According to optB88-vdW//rev-vdW-DF2, the surface reaction CH3OH_ads → CH2OH_ads + H_ads on IrAl(110), Al/Ir termination (remark: not checked against measurements) has a reaction energy (each species adsorbed separately) of -0.21 eV. According to LAK on r²SCAN geometries, an In atom (bonded to 6 O at 2.04 to 2.50 Å) in amorphous mixed oxide of indium, gallium and zinc in the atomic proportions 2:2:1 (defect-free, melt-quenched sample 8) (remark: such values missed their lab check, which had only other elements; a learned potential made the glass) has a quadrupole coupling C_Q of ¹¹⁵In of -289 MHz. According to ωB97M-V/SMD//B3LYP-D4, the aqueous cleavage of the Ti-O bond of Ti(OH)2F-OTi(OH)3 (a cluster model of TiO2) by H2O2 (keeping its O-O bond) (3 further explicit waters, etchant at 1 mol/L, a path on which the metal first binds the new group) (remark: this method missed its lab check; in ωB97M-V/SMD it lies below a neighboring minimum, so is no barrier from that side; includes the metal's uptake of water; the metal may hold too few waters; forms with a further bridge, which can be much lower, were left out) has a Gibbs energy of the third transition state relative to the separated reactants (Ti-O forms and 2 H transfers, 25 °C) of -6.5 kJ/mol. According to harmonic transition-state theory on optB88-vdW//rev-vdW-DF2, the reaction CH2CHCCH* → CHCHCCH* + H* on Cu(111) (remark: the same calculation in rev-vdW-DF2 missed its lab check on barriers) has a log10 of the forward rate constant in s⁻¹ (200 °C) of -0.7, a log10 of the forward rate constant in s⁻¹ (300 °C) of 1.6, a log10 of the forward rate constant in s⁻¹ (400 °C) of 3.3, a log10 of the backward rate constant in s⁻¹ (300 °C, per site at unit coverages) of 7.3 and a log10 of the reaction probability per collision from the gas (300 °C) of -4.7. At the DFT-LDA level, a (101) superlattice of rutile TiO2 and HfO2 (2 and 1 cation planes in turn, stress-free, space group P21/c, the ideal rutile cell's axes) (remark: the same calculation in r2SCAN+rVV10 missed its lab check; the rutile cell can't hold a distortion that may lower it; undoped rutile TiO2 comes out much too soft) shows a soft-mode frequency along a of 63 cm-1, a soft-mode frequency along b of 61 cm-1, a soft-mode frequency along c of 63 cm-1, a soft-mode share of the ionic permittivity along a of 0.33, a soft-mode share of the ionic permittivity along b of 0.42 and a soft-mode share of the ionic permittivity along c of 0.53. According to DD-PBE0 on HSE06 geometries, a rhenium interstitial defect (Re_{i}) in Si (charge 0, spin 1/2, about D2 symmetry, nucleus: Si with 4 Si at 2.32 to 2.39 Å and 1 Re at 2.45 Å, 2.45 Å from the atom with the most spin, mean of 4 alike) (remark: sensitive to the k-mesh) has a net spin on the atom (in its Voronoi cell) of 0.076 electrons. According to harmonic transition-state theory on optB88-vdW//rev-vdW-DF2, Ta(NH3)Cl2* → Ta(HCl)(NH2)Cl* on the N-terminated ε-TaN(10-11) surface (remark: the same calculation in rev-vdW-DF2 missed its lab check on barriers; further bonds break past the saddle) has a log10 of the forward rate constant in s⁻¹ (200 °C) of -6.1, a log10 of the forward rate constant in s⁻¹ (300 °C) of -2.8, a log10 of the forward rate constant in s⁻¹ (400 °C) of -0.5 and a log10 of the backward rate constant in s⁻¹ (300 °C) of 6.6. At the HSE06-D3(BJ)//r²SCAN+rVV10 level, dicarbonyl(methylcyclopentadienyl)(nitrosyl)molybdenum adsorbed on a full inhibitor layer of acetylacetone (enol) (bound by Hacac + NH2* → C5H7O2* + NH3; 3.4 per nm²), less one molecule per cell, on amorphous Si3N4, surface groups: 4.3 NH2/nm² + 4.3 NH/nm² (1.16 nm² periodic slab model) (remark: not checked against measurements; one patch of a glass that a learned potential made; the slab has a lower form) shows a molecular adsorption energy (negative if bound) of -0.84 eV. According to GGA-PBEsol, the band of the bend of OH bonded to two Al (the highest in wavenumber of 3 such; 6 modes per cell) at the reacting site before the step O-H* + Hf(MeCp)2Me(OMe) → O-Hf(MeCp)2(OMe)* + CH4 on hydroxylated α-Al2O3(0001) with a bridging OH density of 15.3 nm⁻² (slab model with a cell area of 1.4 nm²) (remark: not checked against measurements) has an infrared intensity (per cell, field normal to the surface) of 52 km/mol. According to r²SCAN+rVV10, a fully strained (unrelaxed in-plane) epitaxial W layer on Ta(100) has a biaxial misfit strain (positive if stretched) (against its own bcc (100)) of 4.2 %. At the transition-state theory on ωB97M-V//r²SCAN+rVV10 level, the reaction [C2H5O]* + Hf(OtBu)4 → OtBu* + [C2H5O]Hf(OtBu)3 (Hf(OtBu)4 = tetrakis(tert-butoxo)hafnium) at a full inhibitor layer of ethanol (bound by EtOH + OH* → C2H5O* + H2O; 5.9 per nm²) on amorphous HfO2 surface bearing 6.7 OH groups per nm² (1.19 nm² supercell, gas pressure 10 Pa) (remark: not checked against measurements; crowded by its periodic images; from a constrained structure, not a true saddle; one patch of a glass that a learned potential made; the constraint may raise the top; with estimated vibrations) shows a Arrhenius activation energy of the reaction from the adsorbed state (250 °C) of 2.70 eV and a log10 of the rate constant of the reaction from the adsorbed state in s⁻¹ (250 °C) of -17.3. According to PBE0-D3(BJ)//ωB97X-D3(BJ), the gas-phase oxidative addition RhCl(PF3)2 + H2 → RhH2Cl(PF3)2 (remark: the same calculation in ωB97M-V missed its lab check on transition metals' reaction enthalpies) has a reaction enthalpy at 298 K of -38.5 kJ/mol. At the RPBE on r²SCAN+rVV10 geometries level, one indium atom on an unsupported, defect-free monolayer of 1T-SnS2 (remark: the same calculation in r2SCAN+rVV10 missed its lab check; may not be converged) shows an energy relative to the free atom (at the transition state for passing through) of 1.39 eV. At the r²SCAN with semicore states level, an O atom (bonded to 3 Zn at 1.93 to 1.96 Å) in InGaZnO4 in a low-density amorphous state at 5.24 g/cm³ (defect-free, melt-quenched sample 5) (remark: such values missed their lab check; a learned potential made the glass) shows a quadrupole coupling C_Q of ¹⁷O of -3.07 MHz. At the transition-state theory on RPBE//r²SCAN+rVV10 level, the reaction Al-O-H* + HfCl4 → Al-O-HfCl3* + HCl (next cycle's ligand exchange; following O-H* + AlMe3 → O-AlMe2* + CH4 and then O-AlMe2* + H2O → O-AlMe(OH)* + CH4 and then O-AlMe(OH)* + H2O → O-Al(OH)2* + CH4; the grafted Al is bonded to one O and one OH of the surface) on α-cristobalite SiO2(101) with 4.9 single silanols per nm² (1.63 nm² cell) (remark: r2SCAN+rVV10 missed its lab check on barriers; the products lie above the transition state) shows a log10 of the rate constant of crossing the barrier in s⁻¹ (from the adsorbed state, 100 °C) of 2.1, a log10 of the rate constant of crossing the barrier in s⁻¹ (from the adsorbed state, 200 °C) of 4.5, a log10 of the rate constant of crossing the barrier in s⁻¹ (from the adsorbed state, 300 °C) of 6.1 and a log10 of the rate constant of crossing the barrier in s⁻¹ (from the adsorbed state, 400 °C) of 7.2. At the r2SCAN meta-GGA level, an In atom (bonded to 5 O; to 6 O without the defect; 2.62 Å from the defect) at an O vacancy holding one H (charge +1; as H on metal; the missing O was bonded to 3 In and 1 Zn; nearest metals Zn at 1.9 Å, In at 2.2 Å, In at 2.4 Å, In at 2.6 Å and In at 3.5 Å) in amorphous mixed oxide of indium, gallium and zinc in the atomic proportions 2:1:1 (remark: not checked against measurements; a learned potential made the glass; without the cell's charged background, about 0.2 eV higher per unit of positive charge; with the core hole its sign may differ) shows an initial-state In 1s binding-energy shift (relative to its element's mean in the defect-free film) of 0.02 eV and an initial-state In 1s binding-energy shift (relative to the same atom without the defect) of 0.12 eV. According to r²SCAN+rVV10, layered hexagonal (held flat) GaN with Be on 6.25% of the cation sites and compensating vacancies on 2.08% of the N sites (stress-free, one quasi-random Ga45Be3N47 cell) (remark: not checked against measurements) has a lattice constant a of 3.286 Å and a lattice constant c of 4.671 Å. According to PBE0-D3(BJ), the gas-phase reaction InMe(NH2)2 → In(NH2)2 + Me (remark: not checked against measurements) has a bond dissociation enthalpy at 298 K of 257.4 kJ/mol and a reaction entropy at 298 K and 1 bar of 145 J/(mol K). At the r²SCAN-D4//PBE0-D3(BJ) level, the gas-phase reaction GaH2(NEtMe) → GaH3 + MeN=CHMe (remark: not checked against measurements) shows a reaction enthalpy at 298 K of 128.9 kJ/mol. According to r2SCAN meta-GGA, Mo_i in amorphous TaN (initial guess: largest voids, structure relaxed, mean across sites) (remark: not checked against measurements; a learned potential made the glass; the glass settled further at some sites) has a solution energy (against bulk Mo) of 0.95 eV. According to transition-state theory on rev-vdW-DF2//r²SCAN+rVV10, the reaction Hf(NEtMe)4 → C12H31HfN4* + H* (by C-H scission; Hf(NEtMe)4 = tetrakis(ethylmethylamido)hafnium) at a full inhibitor layer of ethanol (bound by EtOH → C2H5O* + ½ H2; 5.7 per nm²) on bare Ru(0001) (1.57 nm² cell, gas at 10 Pa) (remark: not checked against measurements; an unconfirmed saddle; the inhibitors move aside, over an unknown barrier; with estimated vibrations) has a Arrhenius activation energy of the reaction from the adsorbed state (250 °C) of 1.68 eV, a log10 of the rate constant of the reaction from the adsorbed state in s⁻¹ (250 °C) of -6.4 and a log10 of the reaction probability per collision (250 °C) of -22.1. At the r²SCAN on r²SCAN+rVV10 geometries level, a surface Ti atom (bonded to 7 Si, and to F of the adsorbate; level with the adsorbate-free surface's top heavy atom; one of 2 alike) beside reacted octafluorocyclobutane (split into F (on Ti), C4F5 (on Ti) and 2 × F (on Si and Ti)) on clean C54-TiSi2(001) slab (adsorbed at a surface density of 0.64 × 10¹⁴ per cm²) (remark: the thin slab distorts; the surface is metastable, as it has a lower form; other products may be lower) shows a Bader charge of Ti (ground state) of 1.32 e and a Bader charge of Ti (with the core hole, counting its charge) of 0.92 e. At the LAK on r²SCAN geometries level, an O atom (bonded to 3 Ga; 2.63 Å from the defect) at an O vacancy holding one H (charge +1; as H on metal; the missing O was bonded to 3 Ga; nearest metals Ga at 1.8 Å, Ga at 2.0 Å, Ga at 2.1 Å, Ga at 2.8 Å and Ga at 3.4 Å) in amorphous mixed oxide of indium, gallium and zinc in the atomic proportions 1:4:1 (remark: such values missed their lab check; a learned potential made the glass) shows a quadrupole coupling C_Q of ¹⁷O of 6.39 MHz. According to r2SCAN meta-GGA, gold substituting for silicon (Au_{Si}) in 4H-SiC (minimum-energy configuration at every charge state) (remark: not checked against measurements) has a transition level above valence band (+1/0) of 0.34 eV, a pressure coefficient of the transition level's height above the valence band (+1/0) of 4 meV/GPa and a pressure coefficient of the transition level's depth below the conduction band (+1/0) of -2 meV/GPa.